GdNiSi₃ (No. 65), (111) slab
functional: r2SCAN+rVV10
surface energy σ: 1.73 J m⁻²

Dy2TeSe2 (Pnma)
functional: r2SCAN+rVV10
remark: 4f moments left out
magnetization M: 0.00 μB/atom

CsPbLaF₆ (No. 107)
functional: PBE0
static k value: 12.1

V₄SiN₃ (No. 63)
functional: r2SCAN, from the Fermi surface
average unscreened plasma frequency: 2.04 eV

DySe (Fm-3m)
functional: r2SCAN
spread of the SC gap Δ(k) over the FS (r2SCAN, incl. any SOC correction): 67 %
r2SCAN London penetration depth λ_L in the clean limit, including any SOC correction: 41 nm
coherence length ξ of the defect-free superconductor: 127 nm
electron–phonon coupling constant times mean square phonon energy (r2SCAN, including any spin–orbit correction): 100 meV²
ω_log (r2SCAN, with any SOC correction): 8.2 meV

Ca3Cu2O5 (Immm)
functional: r2SCAN+U
shear elastic modulus: 71 GPa
modulus of elasticity: 180 GPa

ordered ScSe₀.₈S₀.₂ (No. 87)
functional: Meep, on r2SCAN
WGP extinction ratio at 365 nm: 6.7 dB
WGP transmittance at 365 nm: 80 %

Pb₄TiO₆ (No. 9)
functional: r2SCAN
mass per unit volume: 7.72 g cm⁻³
E_hull (compound itself excluded from the hull): 101 meV atom⁻¹
cohesive energy: 4.74 eV per atom